First-principles data

Formula & Symmetry & Case & Theory & Result \\
\hline
cubic Mg5La & F-43m & - & PBEsol & bulk modulus 37 GPa \\
cubic InCu4Pd & F-43m & - & MACE-MPA-0 (machine-learned potential) & longitudinal speed of sound in a polycrystal 4.200 km/s; transverse speed of sound in a polycrystal 2.032 km/s; elastic Debye temperature 282.0 K \\
ZrTiPd2Si2 & R3m & +2.4% biaxial strain in the (11-20) plane & PET-OMat-S (machine-learned potential) & volume 18.4 Å³ per atom \\
cubic PtSbSe & P213 & - & LDA & calculated band gap 0.00 eV \\
rhombohedral Fe & R-3m & - & AM05 & density of states within about 0.2 eV of the Fermi level 1.266 states/eV per atom; mean Fermi velocity 3.120 10⁵ m/s \\
C6Cl6 & P21/c & - & r2SCAN+D3(BJ) & density 2.088 g/cm³; mean distance to the nearest neighbour 1.554 Å; lattice constant a 7.969 Å; lattice constant b 5.075 Å; lattice constant c 11.74 Å; β of the conventional cell 107.5 ° \\
Hg2Zn2SeTe3 & P-4m2 & - & AK13 & electron effective mass 0.08 electron masses \\
CoGaGe & Pnma & -2.25% biaxial strain in the (001) plane & MACE-MPA-0 (machine-learned potential) & volume 14.4 Å³ per atom \\